r²SCAN gives Cu$_3$POSe$_3$ [Cm, No. 8] a root-mean-square displacement of Cu along one axis at 298 K of 0.150 Å, a root-mean-square displacement of P along one axis at 298 K of 0.091 Å, a root-mean-square displacement of O along one axis at 298 K of 0.112 Å and a root-mean-square displacement of Se along one axis at 298 K of 0.108 Å.
r²SCAN gives La$_2$RuIr$_3$Ge$_4$ [P$\bar{4}$m2, No. 115] an electric field gradient (EFG) V$_{zz}$ at ruthenium nuclei of 5.24 ×10²¹ V/m².
r²SCAN+rVV10 gives SnP$_2$Se$_3$S$_3$ [R3, No. 146] a vibrational Helmholtz free energy at 298 K of -8 meV per atom.
HSE06+SOC gives hole transport in Tl$_2$Sr(SeO$_4$)$_2$ [R$\bar{3}$m, No. 166] a peak relaxation-time-normalized power factor at 300 K of 23 ×10¹⁰ W/(m K² s), a peak relaxation-time-normalized power factor at 600 K of 36 ×10¹⁰ W/(m K² s) and a peak relaxation-time-normalized power factor at 900 K of 39 ×10¹⁰ W/(m K² s).